ZnSeO3 [Pnma], interstitial Zn; DFT-HSE06 (remark: further charges may be stable); (2+/+) defect level above the top of the valence band 2.79 eV; (2+/+) defect level below the bottom of the conduction band 2.38 eV; (+/0) defect level above the top of the valence band 3.34 eV; (+/0) defect level below the bottom of the conduction band 1.84 eV
Co2Sn3Te3(01-12) [R-3], terminated by 2 Sn, with 2 Te beneath, from the bulk band edges; DFT-HSE06; conduction band minimum below the vacuum level 3.75 eV
Cu2HfSe3 [C2/m], Hf antisite on the Cu site (HfCu), Wyck. 4i, x/a = 0.04, y/b = 0, z/c = 0.16; r2SCAN with HSE06 band edges (remark: further charges may be stable); unpaired electron count at charge +3 0.00; unpaired electron count at charge +2 1; unpaired electron count at charge +1 2
CaCu2S2 [P-3m1], Cu antisite on the Ca site (CuCa); DFT-HSE06; (0/−) defect level above the top of the valence band 0.07 eV; (0/−) defect level below the bottom of the conduction band 2.35 eV